Computed values

Compound & Symmetry & Case & Theory & Result \\
\hline
La$_3$Ag$_2$Sn & Cmmm & interstitial lanthanum (La$_{i}$) diffusion, path: the easiest & r2SCAN on a learned potential's paths & barrier height for migration 0.58 eV \\
baddeleyite-type HfO$_2$ & - & H$_{i}$-Nb$_{Hf}$ pair & HSE06 & trap level E$_t$ − E$_v$ (2-/-) 5.00 eV; trap depth E$_c$ − E$_t$ (2-/-) 0.69 eV \\
BaAu$_2$P$_4$ & Fddd & Si$_{P}$ center & HSE06 & trap level E$_t$ − E$_v$ (-/0) 0.25 eV; trap depth E$_c$ − E$_t$ (-/0) 0.44 eV \\
stannite Cu2ZnSiTe4 & I-42m & Cu vacancy & r2SCAN+rVV10 with HSE06 band edges & trap level E$_t$ − E$_v$ (-/0) 0.04 eV; trap depth E$_c$ − E$_t$ (-/0) 0.99 eV \\